Calculated properties

| crystal | symmetry | case | functional | remark | result |
|---|---|---|---|---|---|
| tetragonal Mg4LaCd intermetallic | P4/mmm | - | r2SCAN-L | doubtful | DOS within ~0.2 eV of EF 0.475 states/eV per atom |
| cubic perovskite BaNbO3 | - | at 10 GPa | HSE06 | - | DOS within ~0.2 eV of EF 0.165 states/eV per atom |
| orthorhombic AgCu3 intermetallic | Pmmm | - | PET-OMat-S (machine-learned potential) | - | ΔEf 0.1 eV atom⁻¹ |
| Ga3AlAsP3 | Pm | - | PBEsol | - | calculated E_gap 1.2 eV |
| rhombohedral Ga3AlAs3Sb | R3m | - | PET-OMat-S+D3(BJ) (machine-learned potential) | - | ΔEf -0.2 eV atom⁻¹ |
| monoclinic Cd2Si2PSbAs2 | C2 | - | HSE06 | - | lowest optical phonon frequency at Γ (imaginary shown as negative) 51.13 cm⁻¹ |
| Y3HfZn4 | P4/mmm | on the lattice of Sc3HfZn4 | r2SCAN | - | mean nearest-neighbour (NN) spacing 2.844 Å; mean distance d_avg of the 8 nearest atoms from the Y site 2.915 Å |
| trigonal In2AlP2As | P3m1 | +0.5% biaxial strain in the (0001) plane | RS-DDH | - | calculated E_gap 1.5 eV |
| monoclinic CdSbBr | P21/m | - | optB88-vdW | without LO-TO splitting | highest Γ-point phonon frequency 179 cm⁻¹ |
| trigonal Sc2Tl2SSe3 | P3m1 | - | PBEsol | doubtful | static dielectric constant 28 |
| LuAl2Ga2N5 | R3m | - | r2SCAN | - | static dielectric constant 10 |
| tetragonal YZr2Au intermetallic | P4mm | - | MS-PBEl | - | ΔEf -0.4 eV atom⁻¹ |